PrFeO4 in P2/c
functional: DFT (r2SCAN)
remark: 4f levels left out
calculated minimum vertical gap between the valence and conduction bands: 0.98 eV

La3SbO3 in C2/c
functional: hybrid DFT (HSE06)
calculated band gap Eg: 0.3 eV

Pt7Al3O6 in P-3m1, (10-10) surface
functional: DFT (r2SCAN)
workfunction: 5.2 eV

BaMg2Bi2 in P-3m1, temperature: 300, mass of: Ba, mass: 40.1
functional: Boltzmann equation in r2SCAN+rVV10, with Ba's mass set to 40.1
r2SCAN Boltzmann-transport lattice thermal conductivity κ_lat at 300 K, averaged over x, y and z, with the mass of one element artificially changed: 5.60 W m-1 K-1
r2SCAN Boltzmann-transport lattice thermal conductivity κl along the best-conducting direction at 300 K after mass substitution on one element: 5.90 W m-1 K-1
κ_lat along the lowest-conductivity axis (T = 300 K, BTE, r²SCAN, mass of one atomic species changed): 5.00 W m-1 K-1
ratio of κph along the most conductive direction to that along the least conductive at 300 K with one element assigned a different mass (Boltzmann transport, r²SCAN meta-GGA): 1.18
orientationally averaged lattice thermal conductivity κl at 300 K with monoisotopic elements and mass substitution on one species (Peierls–Boltzmann equation, r2SCAN): 5.63 W m-1 K-1
mean phonon Γ/ω at 300 K (r2SCAN BTE, atomic mass of one species altered): 1.10 %

Ni5O4(O2) in R-3m
functional: DFT (r2SCAN)
magnetization M: 0.0 μB per atom

calcite-type AlBO3, temperature: 300, grain: 20
functional: DFT-PBEsol
lattice thermal conductivity κl parallel to c at T = 300 K from Boltzmann transport calculations with the PBEsol functional: 39.28 W m-1 K-1

TiTaVO6 in I41md
functional: r2SCAN+U
bulk elastic modulus: 231 GPa

Y2ScN3 in P-3m1
functional: hybrid DFT (HSE06)
calculated band gap Eg: 1.0 eV